Computed values

ωB97M-V without VV10//ωB97X-D3(BJ) predicts that gaseous TiCp2Cl (name: chlorobis(cyclopentadienyl)titanium) (remark: not checked against measurements) has an orientationally averaged static electronic polarizability of 21.8 Å3.
ωB97M-V without VV10//ωB97X-D3(BJ) predicts that gaseous AgCl (name: silver monochloride) (remark: not checked against measurements) has an orientationally averaged static electronic polarizability of 6.02 Å3.
ωB97M-V without VV10//ωB97X-D3(BJ) gives gaseous SnCl(OH)3 (name: chlorotrihydroxotin) (remark: not checked against measurements) an orientationally averaged static electronic polarizability of 9.32 Å3.
ωB97M-V without VV10//ωB97X-D3(BJ) predicts that gaseous GaMe (name: methylgallium) (remark: not checked against measurements) has an orientationally averaged static electronic polarizability of 8.10 Å3.
ωB97M-V without VV10//ωB97X-D3(BJ) gives gaseous SiCpH (name: (cyclopentadienyl)hydridosilicon) (remark: not checked against measurements) an orientationally averaged static electronic polarizability of 13.2 Å3.
ωB97M-V without VV10//ωB97X-D3(BJ) predicts that gaseous Ta(NMe2)4 (name: tetrakis(dimethylamido)tantalum) (remark: not checked against measurements) has an orientationally averaged static electronic polarizability of 28.0 Å3.
ωB97M-V without VV10//ωB97X-D3(BJ) gives gaseous SbHF (name: fluorohydridoantimony) (remark: not checked against measurements) an orientationally averaged static electronic polarizability of 6.28 Å3.
ωB97M-V without VV10//ωB97X-D3(BJ) predicts that gaseous YMeCl2 (name: dichloro(methyl)yttrium) (remark: not checked against measurements) has an orientationally averaged static electronic polarizability of 12.0 Å3.
ωB97M-V without VV10//ωB97X-D3(BJ) predicts that gaseous SiH2(NEt2)2 (name: bis(diethylamino)silane (BDEAS)) (remark: not checked against measurements) has an orientationally averaged static electronic polarizability of 21.3 Å3.
ωB97M-V without VV10//ωB97X-D3(BJ) predicts that gaseous Mo(CO)2(PF3) (name: dicarbonyl(trifluorophosphine)molybdenum) (remark: not checked against measurements) has an orientationally averaged static electronic polarizability of 13.9 Å3.
ωB97M-V without VV10//ωB97X-D3(BJ) gives gaseous n-C3F7 (name: heptafluoropropyl radical) (remark: not checked against measurements) an orientationally averaged static electronic polarizability of 6.63 Å3.
ωB97M-V without VV10//ωB97X-D3(BJ) predicts that gaseous Al(SH)2 (name: bis(sulfanyl)aluminium) (remark: not checked against measurements) has an orientationally averaged static electronic polarizability of 12.0 Å3.